DFT results

1. Sc2Rh6C [Fm-3m]: linear response in PBEsol electron-phonon mass enhancement parameter λ 0.24
2. InIrLi2 [F-43m, cubic]: linear response in PBEsol electron-phonon mass enhancement parameter λ 0.25
3. GaMgLi2 [F-43m, cubic]: linear response in r2SCAN electron-phonon mass enhancement parameter λ 0.36
4. SrSn [Cmcm]: linear response in PBEsol electron-phonon mass enhancement parameter λ 0.26